{"compound": "Nb3GaN", "space_group": "Cmcm", "method": "PBEsol+DMFT", "largest long-lived d-shell local moment in the paramagnetic state [μ_B]": 0.090, "largest instantaneous d-electron local moment [μ_B]": 1.703, "mass enhancement factor": 1.100}
{"compound": "O3-LiMoO₂", "method": "PBEsol+DMFT", "largest long-lived d-shell local moment in the paramagnetic state [μ_B]": 0.139, "largest instantaneous d-electron local moment [μ_B]": 1.623}
{"compound": "FeSi₂", "space_group": "No. 64", "system": "substitutional tantalum impurity at the iron site (Ta_Fe) (site 2 of 2), on 1 of 16 sublattice sites", "method": "PBEsol+DMFT", "largest long-lived d-shell local moment in the paramagnetic state [μ_B]": 0.240, "largest instantaneous d-electron local moment [μ_B]": 1.600}
{"compound": "C₂Nb₄Si", "space_group": "No. 63", "system": "substitutional indium impurity at the silicon site (In_Si), on 1 of 6 sublattice sites", "method": "PBEsol+DMFT", "largest long-lived d-shell local moment in the paramagnetic state [μ_B]": 0.087, "largest instantaneous d-electron local moment [μ_B]": 1.691}
{"compound": "MgPdPt₆", "space_group": "No. 225", "system": "substitutional lithium impurity at the magnesium site (Li_Mg), on 1 of 4 sublattice sites", "method": "PBEsol+DMFT", "largest long-lived d-shell local moment in the paramagnetic state [μ_B]": 0.053, "largest instantaneous d-electron local moment [μ_B]": 0.788}
{"compound": "MgRh₆Si₄", "space_group": "No. 187", "method": "PBEsol+DMFT", "largest long-lived d-shell local moment in the paramagnetic state [μ_B]": 0.057, "largest instantaneous d-electron local moment [μ_B]": 1.158}
{"compound": "I₃NbO", "space_group": "No. 5", "system": "substitutional bromine impurity at the iodine site (Br_I) (site 3 of 3), x_Br = 16.7%", "method": "PBEsol+DMFT", "largest long-lived d-shell local moment in the paramagnetic state [μ_B]": 0.056, "largest instantaneous d-electron local moment [μ_B]": 1.564}
{"compound": "FeMn₃P₂", "space_group": "No. 6", "system": "substitutional copper impurity at the iron site (Cu_Fe), on 1 of 4 sublattice sites", "method": "PBEsol+DMFT", "largest long-lived d-shell local moment in the paramagnetic state [μ_B]": 3.151, "largest instantaneous d-electron local moment [μ_B]": 3.388}
{"compound": "1T-VSe2", "space_group": "P-3m1", "system": "Mo substituting for V, 1 in 9", "method": "PBEsol+DMFT", "largest long-lived d-shell local moment in the paramagnetic state [μ_B]": 0.571, "largest instantaneous d-electron local moment [μ_B]": 1.948}
{"compound": "Ag₂F₄O₂Ru", "space_group": "No. 12", "method": "PBEsol+DMFT", "largest long-lived d-shell local moment in the paramagnetic state [μ_B]": 0.008, "largest instantaneous d-electron local moment [μ_B]": 1.417}
{"compound": "CoO₆RuSr", "space_group": "No. 149", "system": "neutral interstitial ruthenium (Ruᵢ), supercell of 27 atoms", "method": "PBEsol+DMFT", "largest long-lived d-shell local moment in the paramagnetic state [μ_B]": 2.411, "largest instantaneous d-electron local moment [μ_B]": 2.714}
{"compound": "NiO₃Se", "space_group": "No. 62", "method": "PBEsol+DMFT", "remark": "not the ground state", "largest long-lived d-shell local moment in the paramagnetic state [μ_B]": 1.889, "largest instantaneous d-electron local moment [μ_B]": 1.921}
{"compound": "Fe₄RuZr₅", "space_group": "No. 123", "method": "PBEsol+DMFT", "largest long-lived d-shell local moment in the paramagnetic state [μ_B]": 0.298, "largest instantaneous d-electron local moment [μ_B]": 1.700, "mass enhancement factor": 1.410}
{"compound": "LaMgRhSi₂", "space_group": "No. 119", "method": "PBEsol+DMFT", "largest long-lived d-shell local moment in the paramagnetic state [μ_B]": 0.056, "largest instantaneous d-electron local moment [μ_B]": 1.140, "mass enhancement factor": 1.044}
{"compound": "CaRuB", "space_group": "P4/nmm", "method": "PBEsol+DMFT", "largest long-lived d-shell local moment in the paramagnetic state [μ_B]": 0.082, "largest instantaneous d-electron local moment [μ_B]": 1.430, "mass enhancement factor": 1.079}
{"compound": "As₂CoLaNi(1 0 0) surface", "space_group": "No. 119", "system": "6.1 Å thick layer", "method": "PBEsol+DMFT", "largest long-lived d-shell local moment in the paramagnetic state [μ_B]": 0.319, "largest instantaneous d-electron local moment [μ_B]": 1.453, "mass enhancement factor": 1.318}
{"compound": "Mn₃NPt", "space_group": "No. 115", "system": "neutral manganese monovacancy (V_Mn) (site 2 of 2), supercell of 40 atoms", "method": "PBEsol+DMFT", "largest long-lived d-shell local moment in the paramagnetic state [μ_B]": 3.249, "largest instantaneous d-electron local moment [μ_B]": 3.489}
{"compound": "FePdPt₄", "space_group": "No. 123", "method": "PBEsol+DMFT", "largest long-lived d-shell local moment in the paramagnetic state [μ_B]": 2.608, "largest instantaneous d-electron local moment [μ_B]": 2.839}
{"compound": "AlMn₂", "space_group": "No. 139", "system": "substitutional cobalt impurity at the manganese site (Co_Mn), on 1 of 18 sublattice sites", "method": "PBEsol+DMFT", "largest long-lived d-shell local moment in the paramagnetic state [μ_B]": 0.494, "largest instantaneous d-electron local moment [μ_B]": 2.060}
{"compound": "MnGe2", "space_group": "I4/mcm", "system": "(100) surface, 11.7 Å film", "method": "PBEsol+DMFT", "largest long-lived d-shell local moment in the paramagnetic state [μ_B]": 3.298, "largest instantaneous d-electron local moment [μ_B]": 3.496}
{"compound": "GaIrMnRu", "space_group": "No. 160", "system": "neutral manganese monovacancy (V_Mn), supercell of 32 atoms", "method": "PBEsol+DMFT", "largest long-lived d-shell local moment in the paramagnetic state [μ_B]": 3.179, "largest instantaneous d-electron local moment [μ_B]": 3.430}
{"compound": "Cs2RhF4Cl2", "space_group": "I4/mmm", "method": "PBEsol+DMFT", "largest long-lived d-shell local moment in the paramagnetic state [μ_B]": 0.819, "largest instantaneous d-electron local moment [μ_B]": 1.356}
{"compound": "Cr₅MgSe₅Te₃", "space_group": "No. 8", "method": "PBEsol+DMFT", "largest long-lived d-shell local moment in the paramagnetic state [μ_B]": 3.916, "largest instantaneous d-electron local moment [μ_B]": 4.055}
{"compound": "Ba₂Nb₅O₉", "space_group": "No. 123", "system": "substitutional hafnium impurity at the niobium site (Hf_Nb) (4-fold site), x_Hf = 20%", "method": "PBEsol+DMFT", "largest long-lived d-shell local moment in the paramagnetic state [μ_B]": 0.194, "largest instantaneous d-electron local moment [μ_B]": 1.552}
{"compound": "Co₂MoTi₃", "system": "film, in (101) orientation,, film thickness ~9 Å, {310}-oriented with respect to the parent cubic axes, Ir in place of the outermost Co", "method": "PBEsol+DMFT", "largest long-lived d-shell local moment in the paramagnetic state [μ_B]": 0.476, "largest instantaneous d-electron local moment [μ_B]": 1.778, "mass enhancement factor": 1.351}
{"compound": "FeCo4", "space_group": "P-3m1", "system": "Ru substituting for Fe, 16.7% Ru", "method": "PBEsol+DMFT", "largest long-lived d-shell local moment in the paramagnetic state [μ_B]": 1.667, "largest instantaneous d-electron local moment [μ_B]": 2.351}
{"compound": "wolframite-type MoNiO₄", "system": "substitutional calcium impurity at the molybdenum site (Ca_Mo), on 1 of 4 sublattice sites", "method": "PBEsol+DMFT", "remark": "not the ground state", "largest long-lived d-shell local moment in the paramagnetic state [μ_B]": 1.029, "largest instantaneous d-electron local moment [μ_B]": 1.532}
{"compound": "CuF₃", "system": "atomically thin sheet", "method": "PBEsol+DMFT", "largest long-lived d-shell local moment in the paramagnetic state [μ_B]": 1.796, "largest instantaneous d-electron local moment [μ_B]": 1.844}
{"compound": "Ni₇Rh", "space_group": "No. 225", "system": "substitutional platinum impurity at the nickel site (Pt_Ni) (next to 10 Ni and 2 Rh), on 1 of 28 sublattice sites", "method": "PBEsol+DMFT", "largest long-lived d-shell local moment in the paramagnetic state [μ_B]": 0.428, "largest instantaneous d-electron local moment [μ_B]": 1.220}
{"compound": "NaRhS₂", "space_group": "No. 164", "method": "PBEsol+DMFT", "largest long-lived d-shell local moment in the paramagnetic state [μ_B]": 0.000, "largest instantaneous d-electron local moment [μ_B]": 1.159}
{"compound": "AgCo₄Ta", "space_group": "No. 216", "method": "PBEsol+DMFT", "largest long-lived d-shell local moment in the paramagnetic state [μ_B]": 0.416, "largest instantaneous d-electron local moment [μ_B]": 1.489}
{"compound": "Co₂LaY(0 1 0) surface", "space_group": "No. 38", "system": "6.0 Å thick layer", "method": "PBEsol+DMFT", "largest long-lived d-shell local moment in the paramagnetic state [μ_B]": 0.842, "largest instantaneous d-electron local moment [μ_B]": 1.598, "mass enhancement factor": 1.773}